Calculated properties

Cd₃SnTe₄ (cadmium tin telluride) (No. 160), constrained to the SnGe₃Te₄ lattice / GGA-PBEsol / softest optical mode frequency at q = 0 (negative if unstable): 29.03 cm-1
orthorhombic stannous sulfide (No. 62) / r²SCAN (remark: doubtful: it includes the strain energy of another functional's geometry) / E_f: -0.50 eV atom⁻¹ [expt.: formation enthalpy = -100 kJ/mol (298 K)]
ordered GaP₀.₅As₀.₅ (No. 31) / GGA-PBEsol / E_f: -0.34 eV atom⁻¹
CdZn₂S₃ (cadmium zinc sulfide) (No. 119), under biaxial strain of +2% in the (001) plane / PET-OMat-S (machine-learned potential) / volume: 22.4 A^3/atom
Mg₂ZrTiO₆ (magnesium zirconium titanium oxide) (No. 123) / SevenNet-l3i5 (machine-learned potential) (remark: without LO-TO splitting) / top zone-centre optical mode: 886 cm-1
Sr-Ag-Al compound Sr₅Ag₄Al (No. 123) / SevenNet-l3i5 (machine-learned potential) / bulk elastic modulus: 24 GPa
GaInPAs (No. 25), under biaxial strain of +0.75% in the (001) plane / LDA / softest optical mode frequency at q = 0 (negative if unstable): 65.11 cm-1
ordered Sc₀.₅In₀.₅N (No. 156), under biaxial strain of -0.75% in the (0001) plane / GGA-PBE / volume: 15.3 A^3/atom
MoTaSTe₃ (No. 156), uniaxial strain ε = -1.2% along [1-100] / optB88-vdW / volume: 25.4 A^3/atom
GST-124 (No. 119), 1.5 GPa / MACE-MPA-0 (machine-learned potential) / volume: 31.0 A^3/atom
Ca-Cd-Pb compound CaCdPb (No. 189) / AM05 / DOS within ~0.2 eV of E_F: 0.200 states/eV per atom
Ti₃VAl₂C₂ (titanium vanadium aluminum carbide) (No. 156), under biaxial strain of -1% in the (0001) plane / r²SCAN / DOS within ~0.2 eV of E_F: 0.381 states/eV per atom / total energy per atom referenced to zero strain: 2.802 meV atom⁻¹ / mean in-plane stress (negative in compression): -3.502 GPa